Si, C on a lattice site next to C on a lattice site, total magnetization (μB): 0 for q = 0, 1 for q = -1
functional: HSE06
remark: the spin is unsure; may be a broken-symmetry spin state; the pair isn't bound at some charges; such values missed their lab check
relaxation energy (charge 0, from the geometry of charge -1): 0.09 eV
Huang Rhys factor (charge 0, from the geometry of charge -1): 2.8
effective phonon energy (charge 0, along the 0/-1 configuration coordinate): 34 meV
relaxation energy (charge -1, from the geometry of charge 0): 0.08 eV
Huang Rhys factor (charge -1, from the geometry of charge 0): 2.4
effective phonon energy (charge -1, along the 0/-1 configuration coordinate): 33 meV

gaseous BH2(CF3), name: (trifluoromethyl)borane
functional: binary-encounter-Bethe (BEB) theory on Hartree-Fock orbitals with an ωB97M-V threshold
remark: this method missed its lab check
peak total electron-impact ionization cross section: 6.50 Å²

Ru(0001) with 0.25 ML of O in hcp hollows, (2×2), gain peak (mostly the antisymmetric C-H stretch of CH3 bonded to N; the higher in wavenumber of 2 such) in the infrared difference spectrum (after less before, reacting groups only, field normal to the surface, 20 cm-1 line width) of the step Hf(NMe2)4 → Hf(NMe2)3* + NMe2*, simulation cell of 1.0 nm²
functional: r2SCAN+rVV10
remark: not checked against measurements; the product may have lower forms
infrared intensity gained (per cell, as that of one line of the same height): 4.9 km/mol

the reactant complex of the gas-phase ligand exchange HfH3(CH3O) + AlH3 → HfH4 + AlH2(CH3O), singlet
functional: ωB97X-D3(BJ)
Hf-O distance (bond that the reaction breaks): 1.89 Å
Hf-O Mayer bond order (bond that the reaction breaks): 1.14
Al-H distance (bond that the reaction breaks): 1.67 Å
Al-H Mayer bond order (bond that the reaction breaks): 0.61
Hf-H distance (bond that the reaction forms): 2.11 Å
Hf-H Mayer bond order (bond that the reaction forms): 0.34

near-interface V_O–N defect in the HfO2/GaN(0001) stack, depth 0.8 Å in a-HfO2 from interface 1 with the Ga face (0001) of GaN
functional: HISS
remark: one site in one model; includes a wider rearrangement of the stack; a lower structure may be missing; not checked against measurements
binding energy (positive if bound) relative to a free N atom (charge +2 before and after): 2.91 eV
binding energy (positive if bound) relative to a free N atom (Fermi level at the VBM of GaN): 3.87 eV
binding energy (positive if bound) relative to a free N atom (Fermi level at mid-gap of GaN): 4.79 eV

amorphous indium-zinc oxide (1:5 In:Zn), Zn atom (neighbours O at 1.94, 1.95 and 2.04 Å; nearest metal Zn at 2.76 Å; 1.85 Å from the defect) with the most spin in its sphere at an O vacancy with one H 2.0 Å away (charge 0; as H on metal; the missing O was bonded to 4 Zn; the metals nearest to the vacant site are Zn at 1.9 Å, Zn at 1.9 Å, Zn at 2.3 Å, Zn at 2.4 Å and Zn at 3.4 Å)
functional: LAK on r2SCAN geometries
remark: a learned potential made the glass; it may ionize in a larger cell; this form is never the stable one in HSE06
net s spin on the atom (in its PAW sphere): 0.055 electrons
net p spin on the atom (in its PAW sphere): 0.052 electrons
net d spin on the atom (in its PAW sphere): 0.001 electrons

(CH3)2NNH2* → CH3N(CH2)NH2* + H* step on iridium(111) carrying 2.5 preadsorbed N,N'-dimethylacetamidinate (Me-amd) ligands per nm², 1.61 nm² cell, Me-amd: N,N'-dimethylacetamidinate
functional: optB88-vdW//rev-vdW-DF2
remark: the same calculation in rev-vdW-DF2 missed its lab check on clean surfaces' barriers; any barrier to entering the layer is left out
energy of the transition state relative to the gas-phase reactant: -0.27 eV

one C atom on free-standing monolayer 1H-WSe2 with a double Se vacancy spanning both faces at minimum separation, in the landing configuration
functional: r2SCAN+rVV10
harmonic wavenumber of the guest with the sheet held still (highest mode): 750 cm-1
harmonic wavenumber of the guest with the sheet held still (2nd highest mode): 745 cm-1
harmonic wavenumber of the guest with the sheet held still (3rd highest mode): 463 cm-1

α-cristobalite SiO2(101) surface with 4.9 single silanol groups per nm², band of the umbrella of CH3 bonded to Si (3 modes per cell) at the reacting site after the step Hf-O-H* + SiMe3(NMe2) → Hf-O-SiMe3* + HNMe2 (earlier: HfCl4 binds at O-H and loses Cl as HCl, then H2O replaces the grafted group's Cl with OH, releasing HCl (three times)), simulation cell of 1.6 nm²
functional: PBEsol
remark: such values missed their lab check in r2SCAN+rVV10; another conformer than in r2SCAN+rVV10; the product may have lower forms
harmonic wavenumber (intensity-weighted mean): 1210 cm-1

Li+Hf co-substituted rocksalt AlN (cation-site fractions: 12.5% Li, 25% Hf), zero pressure, one Al30Hf12Li6N48 SQS
functional: r2SCAN+rVV10
effective coordination number of N: 5.5
mean bond length of N: 2.086 Å

monoclinic HfO2, H interstitial next to substitutional Ba on the Hf site, charge 0, spin 1/2, about C1 symmetry, nucleus: Hf with 7 O at 1.98 to 2.35 Å, 2.28 Å from the atom with the most spin
functional: PBEsol on HSE06 geometries
remark: this charge is never the stable one
net spin on the atom (in its Voronoi cell): -0.009 electrons

(0001) face of β-Si3N4 bearing 6.0 NH2 and 6.0 NH per 100 Å², reaction Al-N-H* + TaCl5 → Al-N-TaCl4* + HCl (next cycle's ligand exchange; following N-H* + AlMe3 → N-AlMe2* + CH4 and then N-AlMe2* + NH3 → N-AlMe(NH2)* + CH4 and then N-AlMe(NH2)* + NH3 → N-Al(NH2)2* + CH4; the grafted Al is bonded to one N and two NH2 of the surface), simulation cell of area 1.50 nm²
functional: RPBE//r2SCAN+rVV10
remark: not checked against measurements; includes a rearrangement of the surface; other bonds change too
adsorption energy before reaction (negative if bound): -1.10 eV

Ge(111) terminated with 1 ML Cl (one per top Ge atom) and carrying an extra 1.6 Cl/nm², reaction HCl(g) → Cl(surface) + 1/2 H2(g), cell area 1.25 nm²
functional: RPBE//r2SCAN+rVV10
remark: r2SCAN+rVV10 missed its lab check on metals; a rebuilt layer, which a real surface needn't reach
mean reaction energy (from zero up to this coverage): 0.75 eV

NiCl adsorbed on Si-terminated NiSi2(111) precovered with 15.6 Ni per nm², 1.15 nm² cell
functional: rev-vdW-DF2
remark: this method missed its lab check on clean surfaces
formation energy (against Ni(s), HCl(g) and H2(g)): -0.91 eV
change in adsorption energy from the clean surface (positive if weaker): 0.44 eV

pristine (0001) facet of α-phase Al2O3, surface Al atom (bonded to 5 O; 1.5 Å below the adsorbate-free surface's top heavy atom) beside the adsorbed product of the step BCl3 → BCl2* + Cl*, surface coverage 0.73 nm⁻²
functional: r2SCAN ΔSCF on r2SCAN+rVV10 geometries
remark: its lab check passed, but had no case like this; the product may have lower forms
core-level Al 2p3/2 binding-energy shift (relative to the substrate's own line): 0.12 eV
initial-state part of the Al 2p3/2 shift (relative to the substrate's own line): -0.01 eV
final-state (screening) part of the Al 2p3/2 shift (relative to the substrate's own line): 0.13 eV

zinc-doped 4H-SiC (P6_3mc) containing 1.3×10²¹ cm⁻³ of substitutional Zn_C (2.78% of that sublattice), uncharged dopants in a regular array, each on a hexagonal site next to 4 silicon atoms, r2SCAN lattice as before doping, 3m symmetry at the dopant, SOC ignored
functional: HSE06 on r2SCAN geometries
remark: not checked against measurements; another form is close in energy, and other methods may prefer it
shift on doping of the lowest level into which the valence band edge splits (majority spin): -0.180 eV
spectral weight of the lowest level into which the valence band edge splits (majority spin): 78 %
shift on doping of the second-lowest level into which the valence band edge splits (majority spin): 1.708 eV
spectral weight of the second-lowest level into which the valence band edge splits (majority spin): 15 %

In2O3 in Ia-3, bixbyite-type structure, in shear on (011) along [1-11], other stresses relaxed
functional: r2SCAN
true shear stress (at 1.4% shear strain): 0.90 GPa
true shear stress (at 3.5% shear strain): 2.24 GPa
true shear stress (at 7% shear strain): 4.45 GPa
true shear stress (at 10.5% shear strain): 6.59 GPa
true shear stress (at 14% shear strain): 8.62 GPa
true shear stress (at 17.5% shear strain): 10.5 GPa

protolysis reaction NbI5(g) + CH3CH(CH3)OH(g) → Nb(CH3CH(CH3)O)I4(g) + HI(g)
functional: transition-state theory with Eckart tunneling on ωB97M-V//ωB97X-D3(BJ)
remark: this method missed its lab check on rates
log10 of the reaction probability per collision (100 °C, high-pressure limit): -5.7
log10 of the reaction probability per collision (200 °C, high-pressure limit): -5.9
log10 of the reaction probability per collision (300 °C, high-pressure limit): -6.0
log10 of the reaction probability per collision (400 °C, high-pressure limit): -6.0

interstitial-type O defect near the boundary of non-crystalline Al2O3 on non-crystalline SiO2, 0.9 Å deep into amorphous Al2O3 (interface 2), Q = +2 bonded to 4 Al, Q = -2 bonded to 4 Al, Fermi level at the valence band maximum of the amorphous Al2O3, with respect to O2 molecules
functional: HSE06
remark: one site in one model; the defect moves or rebonds away from this site; not checked against measurements
formation energy (charge 0): 1.02 eV
formation energy (charge -2): 3.87 eV

Fe on Ga's site with added H near the interface of Al2O3 on GaN(0001), in the GaN, 3.4 Å away from interface 1 with Al2O3, gallium face (0001)
functional: r2SCAN
remark: one site in one model; not checked against measurements
passivation reaction energy (negative if exothermic) exchanging atoms with H2 molecules (Fermi level at mid-gap of GaN): 0.61 eV

Si2N2O in Cmc21, P on Si's site next to P on Si's site, charge +1, spin 1/2, about C1 symmetry, nucleus: P with 1 O at 1.50 Å and 3 N at 1.66 Å, part of the defect, 3.44 Å from the atom with the most spin
functional: HSE06
remark: this charge is never the stable one
net spin on the atom (in its Voronoi cell): 0.013 electrons
net s spin on the atom (in its PAW sphere): 0.002 electrons
net p spin on the atom (in its PAW sphere): 0.008 electrons
net d spin on the atom (in its PAW sphere): 0.007 electrons

MoO2I2* on Si-precovered Mo(321), 5.4 Si nm⁻², A = 1.11 nm²
functional: optB88-vdW//rev-vdW-DF2
remark: the same calculation in rev-vdW-DF2 missed its lab check on clean surfaces; it may split as it lands; the clean surface was searched harder than the layer
change in adsorption energy from the clean surface (positive if weaker): 2.47 eV

the reaction SiH2I2* → SiHI2* + H* on Si-terminated MnP-type RhSi(011) (axes b < a < c) precovered with 10.1 F per nm², 1.58 nm² cell
functional: harmonic transition-state theory on RPBE//rev-vdW-DF2
remark: the surface itself rearranges; the layer rearranges into a lower form than its reference; the layer has a lower arrangement that the search missed; the barrier may be too high, as the path starts above the reactants' lowest state; counts from the reactant's rearranged layer; the top may be too high, as its layer is in a higher form than the reactant's; may include a further rebuilding of the surface
log10 of the forward rate constant in s⁻¹ (200 °C): -14.8
log10 of the forward rate constant in s⁻¹ (300 °C): -10.1
log10 of the forward rate constant in s⁻¹ (400 °C): -6.7

AbC CbA-stacked PtSSe/PtSe2 heterobilayer with PtSSe on top, ordered S-Pt-Se from the bottom, stacking sequence read from the bottom up, capital letters denote anions, lattice-matched by strain
functional: optB86b-vdW
remark: not checked against measurements
electrostatic potential step (vacuum above minus below): 584.4 mV